Task: estimate the DFT-r2SCAN result for RuCoPtSi6 (I4mm, #107).
Answer: DOS within ~0.2 eV of EF 0.393 states/eV per atom

Task: estimate the r²SCAN+SOC result for SrAg2Hg (Cmcm, #63) (+3.6% uniaxial strain parallel to [001]).
Answer: DOS within ~0.2 eV of EF 0.411 states/eV per atom

Task: estimate the DFT-PBE result for Co3In2 (P-3m1, #164) (remark: not the ground state; doubtful).
Answer: DOS within ~0.2 eV of EF 1.277 states/eV per atom

Task: estimate the PW91 result for TiCoNiAl (P4mm, #99).
Answer: DOS within ~0.2 eV of EF 0.816 states/eV per atom, avg. Fermi velocity vF 2.604 10⁵ m/s, spin polarization near the Fermi level 6.74 % and largest single-site spin moment (m_max) 0.656 μB